Computed values

compound; symmetry; system; theory; remark; result
SnO₂ (stannic oxide); P4₂/mnm, No. 136; rutile-type structure, in tension along [001], other stresses relaxed; RPBE; "the same calculation in r2SCAN missed its lab check; in r2SCAN an instability sets in before the peak"; ideal tensile strength (first peak of the true stress) 27.5 GPa
amorphous indium zinc oxide with an atomic In:Zn ratio of 1:2; -; "Zn atom (bonded to 3 O and 1 H; to 4 O without the defect; 1.80 Å from the defect) at an O vacancy holding two H (charge 0; as two H on metals; the missing O was bonded to 1 In and 3 Zn; nearest metals Zn at 1.9 Å, Zn at 2.0 Å, In at 2.1 Å, Zn at 2.7 Å and Zn at 2.9 Å)"; DFT (r2SCAN); "such values missed their lab check; a learned potential made the glass"; "quadrupole coupling C_Q of ⁶⁷Zn -28.3 MHz; field-gradient asymmetry η 0.42"
hydroxylated monoclinic (1̄11) HfO₂ with surface densities of 2.3 × 10¹⁴ cm⁻² terminal OH, 2.3 × 10¹⁴ cm⁻² bridging OH and 2.3 × 10¹⁴ cm⁻² H₂O; -; "N atom (in C6H18N3Zr; bonded to 2 C and Zr, and to Hf of the surface) of the adsorbed product of the step O-H* + Zr(NMe2)4 → O-Zr(NMe2)3* + HNMe2, coverage 0.76 per nm²"; r2SCAN ΔSCF on r2SCAN+rVV10 geometries; "not checked against measurements; the product may have lower forms"; "core-level N 1s binding-energy shift (relative to N bonded to 2 C and Zr in gaseous Zr(NMe2)4) 0.24 eV; initial-state part of the N 1s shift (relative to N bonded to 2 C and Zr in gaseous Zr(NMe2)4) 1.30 eV; final-state (screening) part of the N 1s shift (relative to N bonded to 2 C and Zr in gaseous Zr(NMe2)4) -1.06 eV"
PdSi; Pnma; MnP-type structure, axes b < a < c, in tension along [100], other stresses relaxed; DFT (r2SCAN); "this method missed its lab check; in r2SCAN an instability sets in before the peak"; "ideal tensile strength (first peak of the true stress) 14.7 GPa; ratio of the ideal strength to the Young's modulus 0.083"
GaN(0001), with three F for every four top Ga atoms; -; ligand transfer F* + Si(CH3)4 → CH3* + SiF(CH3)3, which hands CH3 to a top Ga atom (originally bonded to 3 N and 3 F), 1.40 nm² cell; rev-vdW-DF2//r2SCAN+rVV10; "r2SCAN+rVV10 missed its lab check on barriers; a higher saddle may lie on the way; a more strongly bound state lies off this path; other bonds change too; the polar slab has an unscreened field"; overall barrier (largest rise from any state to a later one, desorption included) 0.58 eV
F on O's site in amorphous InGaZnO4 (cooled at 3 K/ps); -; at an O site originally bonded to Ga at 1.90 Å, Zn at 1.92 Å, Zn at 2.01 Å, In at 2.30 Å; DD-PBE0; "a learned potential made the glass; not checked against measurements; one site in one model; includes a lasting rearrangement of the glass"; Fermi level, counted upwards from the conduction band minimum, at which the ion takes two electrons and parts into a neutral O vacancy and a distant ion (charge +1) 0.17 eV
single Pd adatom on a freestanding 1T-HfSe₂ monolayer; -; -; hybrid DFT (HSE06); -; "most stable charge with Fermi level in mid gap 0.00 e; only stable charge 0.00 e"
Hf at the Σ7 symmetric tilt grain boundary of bcc Mo with boundary plane (321) and tilt axis [1̄11]; -; substituting for Mo 3.6 Å from the boundary plane, one solute atom per 0.93 nm²; DFT (r2SCAN); this method missed its lab check; segregation energy from a substitutional site in bulk Mo (negative if bound) 0.04 eV
amorphous gallium zinc oxide with an atomic Ga:Zn ratio of 1:2; -; "Zn atom (neighbours O at 1.96, 2.03, 2.09, 2.19 and 2.42 Å; nearest metal Zn at 2.79 Å), defect-free, quenched sample 7"; DFT (r2SCAN); "not checked against measurements; a learned potential made the glass"; initial-state Zn 1s binding-energy shift (relative to its element's mean in the defect-free film) 0.20 eV
β-Si₃N₄(0001) with surface densities of 6.0 nm⁻² for OH and 6.0 nm⁻² for NH; -; band of the N-H stretch of hydrogen-bonded NH bonded to two Si (2 modes per cell) at the reacting site before the step O-H* + HfCl4 → O-HfCl3* + HCl, 1.5 nm² cell; HSE06-D3(BJ); -; mean length of the stretching bonds 1.018 Å
α-quartz germanium oxide; P3₁21, No. 152; migration of the Cu interstitial, path: the lowest for long-range travel along one line, charge +2; DFT (r2SCAN); "a rival form or path lies close; the supercell may bias an open shell's anisotropy; not checked against measurements"; "migration barrier at a hydrostatic volume change of -1.5% 0.202 eV; migration barrier at a hydrostatic volume change of +1.5% 0.185 eV; migration barrier at -2% biaxial strain in the (001) plane 0.191 eV; migration barrier at +2% biaxial strain in the (001) plane 0.196 eV; migration barrier at -1% strain under uniaxial stress along [100] in the most favourable orientation 0.215 eV; migration barrier at +1% strain under uniaxial stress along [100] in the most favourable orientation 0.203 eV"
Ta (tantalum metal); Im3̄m, No. 229; Si substituting for Ta at a ⟨100⟩ edge dislocation, Burgers vector ⟨100⟩, line along ⟨011⟩, glide plane (011), one defect per 9.3 Å of line; r2SCAN on PBEsol geometries; this method missed its lab check; binding energy to the dislocation (positive if they attract) 2.36 eV
a shorted capacitor of polar (Pca21) Hf0.5Zr0.5O2 (001) between Mo(110) electrodes; -; 8 cation planes thick, ordered alloy, bcc Mo strained to fit the film, single domain, polarization counted from cubic fluorite, with In in place of all the outermost cations and 1/2 O removed for each outermost cation at its top interface, polarized toward the top interface, planes counted from the interface that the polarization points away from; r2SCAN+rVV10; "not checked against measurements; an interface reacted"; "density of states at the Fermi level in cation plane 1 0.084 per eV per cation; density of states at the Fermi level in cation plane 2 0.0044 per eV per cation; density of states at the Fermi level in cation plane 3 0.00023 per eV per cation; density of states at the Fermi level in cation plane 4 1.8e-05 per eV per cation; density of states at the Fermi level in cation plane 5 4.8e-05 per eV per cation; density of states at the Fermi level in cation plane 6 0.00056 per eV per cation"
aluminum and vanadium co-doped HfO₂, antipolar orthorhombic phase (Pbca), at 9.38% and 9.38% of cation sites, respectively; -; stress-free, one quasi-random Hf26Al3V3O64 cell; r2SCAN+rVV10; -; "mean Bader charge of Al 2.60 e; mean Bader charge of Hf 2.73 e; mean Bader charge of V 2.32 e; mean Bader charge of O -1.34 e"
hydroxylated monoclinic ZrO₂ (001) surface with a bridging-OH density of 7.5 nm⁻²; -; recoil ejection of OH from the surface, kick along the outward normal to the group OH as a whole, which has 2 O-Zr bonds to the surface and whose O lies 0.48 Å below the highest atom, 1.07 nm² cell at 0 K; DFT (r2SCAN); not checked against measurements; frozen-atom removal energy (to take neutral OH far away with every atom frozen) 5.81 eV
α-cristobalite SiO2(101) with 4.9 single silanols per nm²; -; "V atom (in C6H13O3V; bonded to 3 O, and to 2 O of the surface) of the adsorbed product of the step O-VO(OiPr)2* + H → O-VO(OiPr)(OCMe2)* + H2 (earlier: VO(OiPr)3 binds at O-H and loses OiPr as iPrOH), coverage 0.61 per nm²"; HSE06 ΔSCF on r2SCAN+rVV10 geometries; "not checked against measurements; the product may have lower forms; about the mean of a spin-split line; less sure for a transition metal in a compound"; core-level V 2p3/2 binding-energy shift (relative to V bonded to 4 O in gaseous VO(OiPr)3) -1.28 eV